r²SCAN gives an O vacancy with added 2 F near the interface of SiO2 on the polar faces of 4H-SiC (2.6 Å deep in amorphous SiO2 measured from interface 1, SiO2 on the (0001) Si face of 4H-SiC) (remark: one site in one model; not checked against measurements) a passivation reaction energy Er w.r.t. F2 molecules, with the Fermi energy at the centre of the 4H-SiC band gap (negative values exothermic) of -8.94 eV and a passivation reaction energy (negative if exothermic) from 2 HF, releasing H2 (Fermi level at mid-gap of 4H-SiC) of -3.31 eV.
r²SCAN-D4//ωB97X-D3(BJ) gives the product-side complex on the gas-phase ligand-exchange pathway from RhHCl2 + BH3 to RhH2Cl + BH2Cl (spin multiplicity 3) (remark: not checked against measurements) a H_rel (298 K, separated reactants as zero) of -141.4 kJ mol⁻¹.
HSE gives an Ir-for-Ga substitution in ordered Ga0.875Al0.125As (space group No. 216) (alloy with ordered site occupancy, 4a crystallographic site with 4 adjacent arsenic atoms, 2.46 Å away on average) (remark: unreliable, as a larger cell changes the relaxation energy greatly) a structural relaxation energy after a defect of charge +1 captures an electron of 0.18 eV and a ⟨ħω⟩ (e⁻ capture, initial q = +1) of 20 meV.
LAK on r²SCAN geometries predicts that an O atom (bonded to 3 Ga; to 2 Ga and 1 Zn without the defect; 3.85 Å from the defect) at an O vacancy holding one H (charge -1; as H on metal; the missing O was bonded to 2 Ga and 1 Zn; nearest metals Ga at 1.4 Å, Zn at 1.8 Å, Ga at 2.2 Å, Ga at 3.1 Å and Ga at 3.2 Å) in amorphous Ga-Zn-O with Ga:Zn = 2:1 (remark: such values missed their lab check; a learned potential made the glass; metals trap two of the electrons; the sign means little, as η is near 1) has a NQCC C_Q for ¹⁷O of -3.75 MHz.
DD-PBE0 on HSE06 geometries gives a Sr-for-Hf substitution in ferroelectric orthorhombic hafnia (charge -1, spin 1/2, about C1 symmetry, nucleus: Sr with 8 O at 2.32 to 3.04 Å, part of the defect, 2.33 Å from the atom with the most spin) (remark: this charge is never the stable one; the electron may be partly the host's own; the isotropic part lacks core polarization) an a_iso(⁸⁷Sr) of -18.7 MHz and an axial part (A∥ − A_iso)/2 of the ⁸⁷Sr hyperfine interaction of -7.06 MHz.
rev-vdW-DF2 on r²SCAN+rVV10 geometries predicts that 1T-SnS2 monolayer, free-standing, with one top-side S point vacancy and one Sr atom (remark: the same calculation in r2SCAN+rVV10 missed its lab check; the highest hop lies on one face, not in the crossing) has a ΔETS for passing through the sheet (ref. adatom on pristine sheet) of 0.51 eV.
DD-r²SCAN + one-dimensional multiphonon theory with HSE06 coupling gives the F–Ge complex (F_i–Ge_Si) in silicon (Si) (spin magnetic moments of 1 and 0 μB in charge states 0 and -1, respectively, metastable in charge state -1) (remark: one charge is never the lowest (negative U); it has rearranged away from the named sites; the pair isn't bound at some charges; one charge would lose its carrier to a band; such values missed their lab check badly, and real capture can be far faster) an electron capture cross section by direct multiphonon emission at 300 K for the defect in charge state 0 of 2.2e-15 cm².
r²SCAN gives a Zn atom (bonded to 4 O; 2.83 Å from the defect) at an O vacancy with one H 2.5 Å away (charge -1; as H on metal; the missing O was bonded to 1 In and 3 Zn; the metals nearest to the vacant site are Zn at 1.5 Å, Zn at 1.7 Å, In at 2.1 Å, Zn at 2.1 Å and Zn at 3.1 Å) in amorphous In-Zn-O with In:Zn = 1:3 (remark: not checked against measurements; a learned potential made the glass; it may ionize in a larger cell; metals trap two of the electrons, and in HSE06 such forms are almost never as stable as charge +1; without the cell's charged background, about 0.2 eV higher per unit of positive charge; with the core hole its sign may differ) an initial-state Zn 1s binding energy relative to the average for zinc in the defect-free film of -0.20 eV and a Zn 1s binding energy shift in the initial-state approximation, relative to the same atom without the defect of -0.39 eV.
r²SCAN-D4/SMD//B3LYP-D4 predicts that the wet-etch step in which HF in water breaks the Si-Ge bond of the SiGe cluster model SiH(GeH3)F-GeH3 (associative attack at 1 molar etchant, with 3 more water molecules included explicitly) (remark: this method missed its lab check; ωB97M-V's barriers for Ge and SiGe are far above those from measured etch rates) has an overall free-energy barrier ΔG‡ (25 °C, largest climb from the reactants or any earlier minimum) of 68.3 kJ mol⁻¹ and a log10 of the per-bond transition state theory rate in s⁻¹ at 25 °C in 1 M etchant of 0.8.
r²SCAN predicts that an O atom (bonded to 2 Ga and 1 Zn; 1.85 Å from the defect) at an O vacancy (charge +2; the missing O was bonded to 2 Ga and 1 Zn; nearest metals Ga at 1.6 Å, Ga at 2.0 Å, Zn at 2.4 Å, Ga at 3.3 Å and Zn at 3.3 Å) in amorphous 1:3:6 indium-gallium-zinc oxide (remark: such values missed their lab check; a learned potential made the glass; includes a lasting rearrangement of the glass) has a NQCC C_Q for ¹⁷O of -4.58 MHz and an asymmetry ηQ of the quadrupole coupling tensor of 0.61.
binary-encounter-Bethe (BEB) theory on G0W0 levels//ωB97X-D3(BJ) gives gaseous CH2CN (name: cyanomethyl radical) (remark: not checked against measurements) an electron collisional ionisation rate coefficient in a Maxwellian plasma with kT_e = 2 eV of 7.8e-17 m³/s, an electron collisional ionisation rate coefficient in a Maxwellian plasma with kT_e = 3 eV of 7.8e-16 m³/s, an electron collisional ionisation rate coefficient in a Maxwellian plasma with kT_e = 5 eV of 6e-15 m³/s and an electron collisional ionisation rate coefficient in a Maxwellian plasma with kT_e = 10 eV of 3.6e-14 m³/s.
detailed balance with unit sticking on r²SCAN+rVV10//rev-vdW-DF2 predicts that CF2O on the (100) surface of iridium (remark: the same calculation in rev-vdW-DF2 missed its lab check on binding energies) has a log₁₀ of the desorption rate coefficient in s⁻¹ at 200 °C of 7.9, a log₁₀ of the desorption rate coefficient in s⁻¹ at 300 °C of 9.4 and a log₁₀ of the desorption rate coefficient in s⁻¹ at 400 °C of 10.5.
r²SCAN ΔSCF on r²SCAN+rVV10 geometries predicts that a W atom (in F5W; bonded to 5 F, and to O of the surface) of the adsorbed product of the step O-H* + WF6 → O-WF5* + HF on hydroxylated wurtzite ZnO(10-10) with 3.0 on-top OH, 3.0 μ-OH and 3.0 H2O per square nanometre (areal coverage of 0.75 per square nanometer) (remark: not checked against measurements; the product may have lower forms; less sure for a transition metal in a compound) has a W 4f7/2 CLS in the initial-state approximation, relative to W bonded to 6 F in an isolated WF6 molecule of -2.09 eV.
ωB97M-V//ωB97X-D3(BJ) gives gaseous MoOCp(CO)(NO) a triplet energy relative to the singlet state of 34.9 kJ mol⁻¹.
optB88-vdW//rev-vdW-DF2 gives the reaction SiF2I* → SiF2* + I* on Si-terminated ZrSi2(021) (axes c < a < b) (remark: not checked against measurements) a ΔE of reaction with adsorbates at infinite separation of -0.79 eV.
harmonic transition-state theory on RPBE//rev-vdW-DF2 gives the reaction SiH3CH3* → SiH2CH3* + H* on Si-terminated IrSi(011) (axes b < a < c) precovered with 2.5 CH2CHCH2 per nm² (surface cell area 1.57 nm²) a log10 kb (s⁻¹ per site, unit coverages) at 300 °C of -4.8.
RPBE on r²SCAN geometries gives Os in solid solution in Ru2Al3 (space group No. 139) (chemical potentials bounded by the elemental phases or spontaneous vacancy formation, competing compounds not considered) (remark: the same calculation in r2SCAN missed its lab check; this route is in doubt) an activation energy for Ru-vacancy-mediated diffusion at equilibrium under Ru-rich conditions, referenced to the most stable site of 5.15 eV, a Q (V_Al mechanism, equilibrium, Ru-rich, from the most stable site) of 2.94 eV, a Q (V_Ru mechanism, equilibrium, Al-rich, from the most stable site) of 3.47 eV and an activation energy for Al-vacancy-mediated diffusion at equilibrium under Al-rich conditions, referenced to the most stable site of 6.87 eV.
ωB97M-V//r²SCAN+rVV10 gives the reaction H2O(g) + H* → OH* + H2(g) (exchange with a surface group; the molecule's H atom bonds to the surface group's H atom, and the rest of the molecule stays on the surface) at a surface In atom on H-covered InN(0001) (H on three top atoms in four, 1.30 nm² cell) (remark: not checked against measurements) an activation energy from the adsorbed state of 0.84 eV, a transition state energy with respect to the isolated reactants of -0.34 eV and an Eb,rev referenced to the adsorbed products of 0.31 eV.
GGA-PBEsol gives the band of the O-H stretch of weakly hydrogen-bonded OH bonded to Si (one mode per cell) at the reacting site before the step O-SiMe3* + GaMe3 → O-GaMe2* + SiMe4 (earlier: SiMe3(NMe2) binds at O-H and loses NMe2 as HNMe2) on hydroxylated (101) face of α-cristobalite SiO2 with 4.9 OH nm⁻² present as single silanols (cell area 1.6 nm²) (remark: such values missed their lab check in r2SCAN+rVV10) a vibrational frequency in the harmonic approximation of 3601 cm^-1.
optB88-vdW//rev-vdW-DF2 predicts that the reaction Ni(Me-amd)2* → Ni(CH3NC(CH3)NCH2)(Me-amd)* + H* on Al/Ni-terminated NiAl(110) precovered with 12.2 Al per nm² (1.64 nm² cell, Me-amd: N,N'-dimethylacetamidinate) (remark: the same calculation in rev-vdW-DF2 missed its lab check on clean surfaces' barriers; the surface itself rearranges; an adsorbed state may be short-lived) has an activation barrier relative to the adsorbed reactant of 1.79 eV.
LAK with a full core hole on r²SCAN geometries predicts that an O atom (neighbours Ga at 1.90 Å (which has 5 O), In at 2.10 Å (6 O), In at 2.15 Å (6 O)) in amorphous In-Ga-Zn oxide (In:Ga:Zn = 3:2:1) (defect-free, quenched sample 3, 1 eV broadening, energy scale calibrated to ZnO's measured peak) (remark: such values missed their lab check; a learned potential made the glass) has an O K-edge onset energy (σ = 0.25 Mb) of 531.55 eV, a spectral centroid Ec of the oxygen K-edge absorption in the range 528 to 548 eV of 538.43 eV, an O K-edge NEXAFS peak position (1st of 4) of 533.3 eV, an E_peak (O K-edge XAS, 2nd of 4 peaks) of 538.2 eV, a photon energy at the 3rd of 4 O K-edge absorption maxima of 540.0 eV and an energy position of peak 4 of 4 in the O K-edge X-ray absorption near-edge structure of 545.0 eV.
HSE06 on r²SCAN geometries predicts that GaP (F-43m) with Sn on 6.25% of the Ga sites (1.5×10²¹ cm⁻³) (periodic array of neutral dopants, at the undoped r2SCAN lattice, no spin-orbit coupling) (remark: not checked against measurements) has a Fermi energy referenced to the CBM (RBA, dopant-free host, same electron density) of 0.336 eV and a DOS(EF) of the pristine host under equivalent rigid-band electron doping of 8.9e+21 per eV per cm³.
r²SCAN predicts that nickel segregated at the Rh(111)∥N-terminated wz-AlN(000-1) coincidence interface (one solute per 0.75 nm² of interface, lattice-matched at 4:3 surface cells with a 30° twist, mismatch strain of -0.1% and -0.1% taken up by AlN) (remark: not checked against measurements; an idealized interface, with no sites tried inside the AlN; includes a transfer of charge that parted faces wouldn't have) has a free-surface segregation energy of a solute from a substitutional site in bulk Rh to the AlN fracture surface (negative if bound) of -1.23 eV.
optB88-vdW on rev-vdW-DF2 geometries predicts that an ordered monolayer of the carboxylic acid C7HF5O2 (R-COOH → RCOO* + H*, R = pentafluorophenyl, H* on a surface anion) on pristine AlN(10-10) (2.59 molecules/nm², 2 per cell) (remark: this kind of calculation missed its lab check; such changes were mostly too negative) has a ΔWF upon coating (vacuum-level offset, band bending not included) of -0.75 eV.
HSE predicts that Be on Ga's site next to Te on Sb's site in zinc-blende GaSb (space group F-43m) (in its lowest form at each charge) (remark: not checked against measurements) has a defect relaxation volume for q = 0 of -12.5 Å3, a slope of the defect formation energy versus biaxial strain in the (001) plane (tensile positive) for charge state 0 of 49 meV/% and a strain derivative of the defect formation energy under uniaxial tension along [110], charge state 0 of 24 meV/%.
r²SCAN+rVV10 predicts that a bilayer of SnSSe (S-Sn-Se from the bottom) on GaSe sliding from AbbA BaC to AbbA CbA stacking (registry given bottom first, anions in caps, strained to a shared lattice constant a) (remark: not checked against measurements) has an interlayer binding energy (in AbbA CbA stacking) of 15.33 meV/Å², a sliding barrier out of AbbA CbA stacking of 17.40 meV per unit cell, a sliding barrier per area (out of AbbA CbA stacking) of 1.433 meV/Å² and a barrier for layer sliding away from the AbbA BaC registry of 15.33 meV per unit cell.
r²SCAN molecular dynamics predicts that a primary knock-on nitrogen atom in disilicon dinitride oxide (Si2N2O) (sinoite phase, lattice parameters c < b < a, knock-on atom bound to 3 Si, supercell of 200 atoms at 0 K, launched with 20.6 eV in the [0.24 -0.08 -1] direction, 35° from head-on toward a bonded neighbour, Si atom 1.4 Å ahead and 1.0 Å off the launch line, single run) has a distance between the recoiling atom and its original site 26.07 fs into the recoil of 2.20 Å, a distance between the recoiling atom and its original site 40.03 fs into the recoil of 2.66 Å, a distance between the recoiling atom and its original site 60.18 fs into the recoil of 2.72 Å, a distance between the recoiling atom and its original site 88.25 fs into the recoil of 2.62 Å, a distance between the recoiling atom and its original site 130.13 fs into the recoil of 2.53 Å and a distance between the recoiling atom and its original site 194.57 fs into the recoil of 2.40 Å.
r²SCAN predicts that a Si vacancy with extra H near the interface of a-SiO2 deposited on a-InGaZnO4 (distance from interface 1 into the amorphous SiO2: 1.8 Å) (remark: one site in one model; the passivant doesn't stay bonded at the defect; the defect moves or rebonds away from this site; includes a wider rearrangement of the stack; an unsure charge correction; the same calculation in HSE06 missed its lab check) has a -1/-3 trap level above the valence band edge of amorphous InGaZnO4 of 1.25 eV.
r²SCAN on HSE06 geometries predicts that Ag on C's site in C (space group Fd-3m) (charge +2, spin 1/2, about C3v symmetry, nucleus: C with 3 C at 1.47 to 1.50 Å and 1 Ag at 1.90 Å, 3.16 Å from the atom with the most spin, mean of 3 alike) has a Voronoi spin population of the atom of 0.036 electrons.
HSE06 on r²SCAN geometries gives an O atom (bonded to 3 In and 1 Zn; 3.69 Å from the defect) at an O vacancy (charge 0; the missing O was bonded to 4 In; nearest metals In at 1.8 Å, In at 1.9 Å, In at 1.9 Å, In at 3.6 Å and In at 3.7 Å) in amorphous 5:1:3 indium-gallium-zinc oxide (remark: such values missed their lab check; a learned potential made the glass) a NQCC C_Q for ¹⁷O of 1.10 MHz.
r²SCAN gives Os diffusion via vacancies in tantalum nitride (TaN) (space group No. 187) (Ta-site species + V_Ta pair, chemical-potential range cut off by elemental precipitation or spontaneous vacancies, stability against other compounds not imposed) (remark: this method missed its lab check; diffusion in real samples may be far faster) a diffusion activation energy at the equilibrium vacancy concentration under Ta-rich conditions of 6.02 eV and a diffusion activation energy at the equilibrium vacancy concentration under N-rich conditions of 3.36 eV.
DD-PBE0 on HSE06 geometries predicts that the N–Ga complex (N_As–Ga_As) in gallium arsenide (GaAs) (charge 0, spin 1, about Cs symmetry, nucleus: Ga with 3 As at 2.44 to 2.45 Å and 1 Ga at 2.59 Å, 2.59 Å from the atom with the most spin, mean of 2 alike) (remark: the ground state is unsure) has a Voronoi spin population of the atom of 0.218 electrons.